DFT results

Within PBE+D3(BJ), orthorhombic AlPS4 (#16) is found to have an εs of 5.4.
orthorhombic CaMgAsI (#25) was studied in DFT (PBE), where its εs equals 9.7.
Within DFT (PBE), orthorhombic ordered In0.5Ga0.5P (#31) ((001) in-plane biaxial strain of -2.25%) (remark: doubtful) is found to have an εs of 13.6.
Within DFT (PBEsol), trigonal ordered Cs0.5Rb0.5Cl (#164) (+3% equibiaxial strain in (0001), other strain components zero) is found to have an εs of 6.7.
vacancy-ordered double perovskite Cs2PtCl6 (Fm-3m) (+1.5% biaxial strain in the (001) plane) was studied in DFT (PBEsol), where its εs equals 5.7.
4H-SiC ((0001) in-plane biaxial strain of -1%) was studied in DFT (PBEsol), where its εs equals 10.5. Experimentally, unstrained SiC (4H, P63mc) has a static permittivity of 9.66 (300 K).
Within DFT (PBEsol), wurtzite MgO (P63mc) is found to have an εs of 6.2. Measurements on MgO (phase not stated) find a static permittivity of 9.9 (77 K, microwave).
H4NF Ih ((0001) in-plane biaxial strain of +0.5%) was studied in DFT-LDA, where its εs equals 3.8.
low quartz (SiO2) ((0001) in-plane biaxial strain of -3%) was studied in DFT (PBEsol), where its εs equals 4.8. As measured, unstrained SiO2 (hexagonal, P3121) has a static permittivity of 4.5 (at 1 MHz).
Within DFT (PBE), tetragonal BaO2 (#139) is found to have an εs of 18.4. As measured, it has a static permittivity of 10.7 (C11, at 2 MHz).
ScGaO3 (R3c) was studied in DFT (PBEsol), where its εs equals 18.0.
Within DFT (PBE), trigonal ScAlAs2 (#156) is found to have an εs of 13.3.
Within r2SCAN meta-GGA, trigonal MgS (#156) ((0001) in-plane biaxial strain of +2%) is found to have an εs of 6.5. Experimentally, unstrained MgS (rock salt, Fm-3m) has a static permittivity of 11.
Within DFT (PBEsol), Mg2AsCl (P3m1) (remark: doubtful) is found to have an εs of 14.7.
Within DFT (PBEsol), orthorhombic Na2MgSe2 (#72) (uniaxially strained by -1.2% along [001]) is found to have an εs of 16.1.
B1 NaBr was studied in DFT-LDA, where its εs equals 6.0. When it is measured, the static permittivity is 5.99 (NaCl structure).